one Ne atom on free-standing graphene with a trivacancy by transition-state theory on RPBE-D3(0) on r2SCAN+rVV10 geometries (remark: not checked against measurements; assumes that the spin changes freely; rough, by a factor of ten or more; no tunnelling) => log10 of the rate of crossing the barrier through the sheet in s⁻¹ (per opening, from the gas at 1 bar, 25 °C) -48.2, log10 of the rate of crossing the barrier through the sheet in s⁻¹ (per opening, from the gas at 1 bar, 400 °C) -18.0
Si adsorbed at the Ni termination of δ-Ni₂Si(100) (b < a < c axis convention) in the presence of 2.9 pre-adsorbed PF₃ per nm², simulation cell of 1.05 nm² in the surface plane by rev-vdW-DF2 => shortest bond from adsorbate Si to surface Ni 2.34 Å, shortest bond from adsorbate Si to surface Si 2.60 Å
Si2N2O in Cmc21, Al on Si's site next to B on Si's site, charge +1, spin 3/2, about C1 symmetry, nucleus: Si with 1 O at 1.60 Å and 3 N at 1.70 to 1.77 Å, 3.45 Å from the atom with the most spin by r2SCAN on HSE06 geometries => net spin on the atom (in its Voronoi cell) -0.007 electrons
In-N bond cleavage of In(OH)₂(H₂O)-NHIn(OH)₂(H₂O) by aqueous H₂O₂ on a path conserving the O-O bond of H₂O₂, with In(OH)₂(H₂O)-NHIn(OH)₂(H₂O) a cluster model of InN, explicit solvation by 3 further H2O, 1 mol dm⁻³ etchant, mechanism in which the metal first coordinates the new ligand by r2SCAN-D4/SMD//B3LYP-D4 (remark: this method missed its lab check; the metal has fewer neighbors than in many solids, so may react far more easily than its film; the metal may hold too few waters; ωB97M-V's barriers on metals are below measured ones; forms with a further bridge, which can be much lower, were left out) => Gibbs energy barrier at 25 °C (largest rise from the reactants or any minimum reached first) 55.0 kJ/mol, log10 of the Eyring rate per bond in s⁻¹ (25 °C, 1 mol/L of etchant) 3.2
substitutional hydrogen on an oxygen site, H_O, in amorphous indium tin zinc oxide (In:Sn:Zn = 4:1:1) by HSE06 (relaxed in HSE06) (remark: a learned potential made the glass; not checked against measurements; leaves out levels buried in the valence band; some of its traps are shallow in r2SCAN, and may ionise in a larger cell) => standard deviation over sites of the filled Kohn-Sham defect level (charge -1) 0.46 eV
reduced-density amorphous InGaZnO₄ (ρ = 5.24 g cm⁻³), O atom (neighbours Ga at 1.92 Å (which has 3 O), Zn at 1.93 Å (3 O), Zn at 1.94 Å (4 O), Zn at 2.08 Å (4 O); 2.83 Å from the defect) at an O vacancy (charge 0; the missing O was bonded to 2 Ga and 1 Zn; nearest metals Ga at 1.5 Å, Ga at 1.6 Å, Zn at 1.9 Å, Zn at 3.1 Å and Ga at 3.7 Å), broadened by 1 eV, energy scale aligned to the experimental peak of ZnO by LAK with a full core hole on r2SCAN geometries (remark: such values missed their lab check; a learned potential made the glass) => onset of the O K-edge absorption (where the cross-section reaches 0.25 Mb) 532.05 eV, centroid of the O K-edge absorption (over 528 to 548 eV) 538.84 eV, peak energy of the O K-edge absorption (1st of 4 peaks) 534.6 eV, peak energy of the O K-edge absorption (2nd of 4 peaks) 536.8 eV, peak energy of the O K-edge absorption (3rd of 4 peaks) 540.0 eV, peak energy of the O K-edge absorption (4th of 4 peaks) 545.3 eV
tetragonal HfSiO₄ in I4₁/amd, Mn at the Hf position (Mn(Hf)), charge state -2, S = 5/2, approximately D_2d symmetry by r2SCAN on HSE06 geometries => net spin on all the Hf atoms 0.01 electrons, net spin on all the Mn atoms 4.66 electrons, net spin on all the O atoms 0.31 electrons, net spin on all the Si atoms 0.02 electrons
bare rutile SnO₂(110), band of the symmetric Hf-O stretch of O bonded to Hf and two Sn (mixed with the skeletal bend at Sn bonded to six O; one mode per cell) at the reacting site after the step HfCl4 → HfCl3* + Cl*, lateral cell size 1.3 nm² by PBEsol (remark: not checked against measurements; the product may have lower forms) => infrared intensity (per cell, field normal to the surface) 63 km/mol
diffusion of the interstitial C along the coincidence interface of B20 CoSi(001) with Ti-terminated TiN(111), 6:15 surface unit cells, twist angle 0°, in-plane strain in TiN of 1.5% and -2.4% by RPBE (remark: the same calculation in r2SCAN missed its lab check; an idealized interface; not relaxed in its magnetic state; the interface was relaxed in a higher electronic state) => segregation energy from the same defect in bulk CoSi (negative if bound) -3.65 eV
non-crystalline In–Ga–Zn oxide with [In]:[Ga]:[Zn] = 1:4:1, O atom (bonded to 1 In, 1 Ga and 1 Zn at 1.82 to 2.11 Å), quenched structure 5, no defects by HSE06 on r2SCAN geometries (remark: such values missed their lab check; a learned potential made the glass) => quadrupole coupling C_Q of ¹⁷O 5.51 MHz
4H-SiC in P63mc, S on C's site next to interstitial F, in its lowest form at each charge by HSE06 (remark: not checked against measurements) => lowest principal value of the elastic dipole (positive if it expands the crystal) (charge +1, Fermi level at the valence band top) 23.3 eV, middle principal value of the elastic dipole (positive if it expands the crystal) (charge +1, Fermi level at the valence band top) 25.5 eV, highest principal value of the elastic dipole (positive if it expands the crystal) (charge +1, Fermi level at the valence band top) 25.9 eV
reaction CuI* → Cu* + I* on Al-terminated θ-CuAl2(001) precovered with 19.2 H per nm², simulation cell of 1.46 nm² in the surface plane by harmonic transition-state theory on r2SCAN+rVV10//rev-vdW-DF2 (remark: the same calculation in rev-vdW-DF2 missed its lab check on clean surfaces' barriers; the layer rearranges into a higher form than its reference, and a lower one may exist; no saddle was found on the path) => log10 of the forward rate constant in s⁻¹ (200 °C) 5.8, log10 of the forward rate constant in s⁻¹ (300 °C) 7.1, log10 of the forward rate constant in s⁻¹ (400 °C) 8.0, log10 of the backward rate constant in s⁻¹ (300 °C, per site at unit coverages) 6.7, log10 of the reaction probability per collision from the gas (300 °C, if the layer doesn't block it) 0.0
regular Ge-Ge bond plus O near the GeO₂-on-Ge(001) interface, 1.1 Å from interface 1 on the Ge side by HSE06 (remark: one site in one model; not checked against measurements) => binding energy (positive if bound) relative to a free O atom (charge 0 before and after) 5.01 eV, binding energy (positive if bound) relative to a free O atom (Fermi level at the VBM of Ge) 5.01 eV, binding energy (positive if bound) relative to a free O atom (Fermi level at mid-gap of Ge) 5.01 eV, binding energy (positive if bound) relative to a free O atom (Fermi level at the CBM of Ge) 5.01 eV
gas-phase ligand-exchange reaction SiBr₄ + SiH(CH₃)₃ → SiHBr₃ + SiBr(CH₃)₃ by transition-state theory with Eckart tunneling on PW6B95-D3(BJ)//ωB97X-D3(BJ) (remark: not checked against measurements) => log10 of the rate constant in cm³ molecule⁻¹ s⁻¹ (100 °C, high-pressure limit) -35.3, log10 of the rate constant in cm³ molecule⁻¹ s⁻¹ (200 °C, high-pressure limit) -30.9, log10 of the rate constant in cm³ molecule⁻¹ s⁻¹ (300 °C, high-pressure limit) -28.0, log10 of the rate constant in cm³ molecule⁻¹ s⁻¹ (400 °C, high-pressure limit) -26.0
W_3 cluster on α-cristobalite SiO₂(101) (2.4 OSiMe3/nm², 2.4 OH/nm²), unreacted on the surface by rev-vdW-DF2 (remark: the same calculation in r2SCAN+rVV10 missed its lab check; may include a change of the surface itself; an atom lies within the surface; rests on an intact structure that is metastable against reacting with the surface; the flat form isn't level) => energy of the heaped or upright form less the flat-lying form -0.05 eV
cubic Al₃Sc in Pm3̄m, randomly distributed Zn_Al substitutional defects, 4% of Al sites, equivalent to 2.9 per 100 total lattice sites, no thermal vibrations, isotropic average by r2SCAN + Kubo-Greenwood on PBEsol geometries (remark: the extrapolation to zero broadening is over 20% unsure) => residual resistivity 2.9 μΩ cm, residual resistivity per defect concentration 1.0 μΩ cm per % of sites
inward hopping of H at the Al termination of Al₃Ti(110), at 10.0 H nm⁻² (7 in the cell), for the most weakly bound atom with the others left on the surface: lowest-energy site within 2.15 Å → lowest-energy site 2.15 to 5 Å deep, tunneling ignored by rev-vdW-DF2 + harmonic transition-state theory (remark: not checked against measurements) => log10 of the rate constant in s⁻¹ (200 °C) 2.7, log10 of the rate constant in s⁻¹ (300 °C) 4.6, log10 of the rate constant in s⁻¹ (400 °C) 5.8
surface step Ru(acac)3* → Ru(CH₃C(O)CHC(CH₂)O)(acac)2* + H* on a slab of Ru(101̄5) carrying 5.9 preadsorbed CO per nm², 1.69 nm² cell, acac: acetylacetonate by harmonic transition-state theory on RPBE//rev-vdW-DF2 (remark: any barrier to entering the layer is left out; may be too fast, as any rise to the separated fragments isn't counted) => log10 of the reaction probability per collision from the gas (300 °C, if the layer doesn't block it) -32.1
the aqueous cleavage of the Si-Si bond of Si(SiH3)2(OH)-SiH3 (a cluster model of silicon) by NH3, 3 further explicit waters, etchant at 1 mol/L, associative path by PBE0-D3(BJ)/SMD//B3LYP-D4 (remark: this method missed its lab check) => Gibbs energy of the reactant complex relative to the separated reactants (25 °C) 10.7 kJ/mol, Gibbs energy of the first intermediate relative to the separated reactants (adduct, 25 °C) 56.7 kJ/mol, Gibbs energy of the second intermediate relative to the separated reactants (with the bond broken and a new group on the center, 25 °C) 105.8 kJ/mol, Gibbs energy of the third transition state relative to the separated reactants (H transfer, 25 °C) 103.4 kJ/mol, Gibbs energy of the product complex relative to the separated reactants (25 °C) -9.4 kJ/mol
gaseous MoO2ClI, name: chloroiododioxomolybdenum by binary-encounter-Bethe (BEB) theory on G0W0 levels//ωB97X-D3(BJ) (remark: not checked against measurements) => total electron-impact ionization cross section at 12 eV 0.423 Å², total electron-impact ionization cross section at 15 eV 2.27 Å², total electron-impact ionization cross section at 20 eV 5.90 Å², total electron-impact ionization cross section at 30 eV 10.6 Å², total electron-impact ionization cross section at 50 eV 14.4 Å², total electron-impact ionization cross section at 70 eV 15.2 Å²
reaction NiCp(NO)* → Ni(Cp)* + NO* on Al/Ni-terminated NiAl(110) precovered with 12.8 Al per nm², simulation cell of 0.94 nm² in the surface plane by rev-vdW-DF2 (remark: the surface itself rearranges) => Ni-N distance in the transition state (breaking bond) 2.80 Å, magnitude of the transition state's imaginary frequency (rigid slab) 63 cm-1, zero-point correction to the forward barrier -0.01 eV
protolysis NiCl₂ + CH₃C(O)OH → Ni(CH₃C(O)O)Cl + HCl (gas phase) by transition-state theory with Eckart tunneling on PBE0-D3(BJ)//ωB97X-D3(BJ) (remark: the same calculation in ωB97M-V missed its lab check on rates; overstated, as the saddle lies below the reactants) => log10 of the rate constant in cm³ molecule⁻¹ s⁻¹ (100 °C, high-pressure limit) -9.8, log10 of the rate constant in cm³ molecule⁻¹ s⁻¹ (200 °C, high-pressure limit) -10.1, log10 of the rate constant in cm³ molecule⁻¹ s⁻¹ (300 °C, high-pressure limit) -10.5, log10 of the rate constant in cm³ molecule⁻¹ s⁻¹ (400 °C, high-pressure limit) -10.8
MgZnO₂ in space group Pmc2₁ with 3.12% Zr substitution on the Mg sublattice, 6.6×10²⁰ cm⁻³, ordered alloy phase, periodic dopants in the neutral charge state, undoped r2SCAN lattice vectors, spin-orbit effects omitted by LAK on r2SCAN geometries (remark: not checked against measurements) => number of free electrons per dopant 2
the aqueous conversion of [Y(C2O4)2(H2O)4]⁻ (dodecahedral, singlet, ligand bound by 4 carboxyl O) to [Y(C2O4)2(H2O)3]⁻ (pentagonal bipyramidal, singlet, ligand bound by 4 carboxyl O), balanced by liquid water; ligand, in any protonation state: oxalate by PBE0-D3(BJ)/SMD//B3LYP-D4 with no outer waters (remark: not checked against measurements) => standard Gibbs energy change at 25 °C 1.4 kJ/mol